First-principles data

Compound & Symmetry & System & Functional & Density of states within about 0.4 eV of the Fermi level [states/eV per atom] \\
\hline
Pt$_{5}$Se$_{8}$Te$_{2}$ & P$\bar{1}$, triclinic & chlorine dopant on a selenium site (site 1 of 4), 1 out of 16 & BEEF-vdW & 0.287 \\
Ir$_{6}$Zn$_{5}$Ge (iridium zinc germanide) & Cmmm, orthorhombic & neutral missing zinc atom (site 3 of 3), 36-atom host supercell & HSE06 & 0.328 \\
TiTaNb$_{6}$ intermetallic & Amm2, orthorhombic & - & r2SCAN & 1.369 \\
MgTiPdIn & P4mm & Co substituting for Pd, 25% Co & r²SCAN+rVV10 & 0.601 \\
A15 Mo$_{3}$Si & - & vanadium dopant on a silicon site, 1 out of 8 & HSE06 & 0.445 \\
Ru$_{9}$Ir$_{7}$ intermetallic & P3m1, trigonal & palladium dopant on a ruthenium site (site 7 of 9), doped with 11.1% palladium & vdW-DF-cx & 0.982 \\
Sc$_{3}$S$_{2}$ (scandium sulfide) & R$\bar{3}$m, rhombohedral & neutral argon interstitial, 35-atom host supercell & PBEsol & 0.667 \\
Sc$_{4}$RuPd$_{3}$ intermetallic & P4/mmm, tetragonal & - & HSE06 & 0.411 \\